Compound; Space group; Case; Method; Remark; Mean electron effective mass [electron masses]
AlGeTe3; No. 162; two-dimensional (2D) nanosheet, thickness of 2 layers; HSE06+D3; doubtful; 0.23
RbGeH3; P21/m; -; r2SCAN; -; 0.63
ordered MgSe0.25Te0.75; No. 38; -; LDA; -; 0.19
SrAsO3; C2/m; -; r2SCAN; doubtful; 0.27
AsF5KORb; No. 44; -; PBEsol; -; 0.86
IO2PbSb; No. 11; -; HSEsol; doubtful; 0.69
InSbS; C2/m; sheet, 4 layers; mTASK; -; 0.31
K2Li2S4Ti; No. 1; -; r2SCAN; doubtful; 6.74
ordered Mg0.875Zn0.125Se0.125Te0.875; No. 25; -; PBEsol; -; 0.17
Cl4LiTl; No. 12; two-dimensional (2D) nanosheet, thickness of 3 layers; HSE06+D3; -; 0.50
Bi2Cl2SSe; No. 26; -; r2SCAN+D4; -; 0.57
ordered In0.625Ga0.375Te0.5Se0.5; No. 8; -; HSE12s; -; 0.23
BaGeO7SiZn2; No. 11; -; r2SCAN; -; 0.41
OPb; No. 62; -; rev-vdW-DF2; doubtful; 0.28
AsCa2CdSb; No. 36; -; r2SCAN; -; 0.16
ordered Sc0.5In0.5N; No. 26; -; GAM; -; 0.37
AgAs4CuNa10; No. 10; -; r2SCAN; doubtful; 0.17
Cl4GaOTa; No. 5; two-dimensional (2D) nanosheet, 1-layer; rVV10; -; 0.71
MoTe2; No. 187; two-dimensional (2D) nanosheet, thickness of 4 layers; EV93; -; 0.54
La5NO2S3Se; No. 8; -; PBEsol; -; 1.09
CrRbSe2; No. 164; -; PBEsol; -; 0.42
AuBrCa2O2; No. 166; -; WC; -; 0.60
Ac4Cu4O4SeS3; I4mm; -; r2SCAN; -; 0.36
ordered SrCaSi0.25Ge0.75; No. 107; -; r2SCAN; -; 0.38
InGaSe2; Pmma; -; r2SCAN+D3(BJ); -; 0.14
LaLi2O4Sb; No. 74; -; mBJ; -; 0.34
ordered Sr3.5Ca0.5NiS6; No. 155; -; PBEsol; -; 0.65
Br2Cl2MnNa2; No. 25; -; HLE16; doubtful; 5.01
Cd2Hf3MgN6; No. 157; -; PBEsol; -; 0.28
I2La2Pb; No. 164; two-dimensional (2D) nanosheet, 1-layer; optB86b-vdW; doubtful: the gap is so narrow that the bands may be inverted; 0.22
FrAsH; C2/m; -; HSEsol; -; 0.31
In2GeS; I-42d; -; r2SCAN; -; 0.03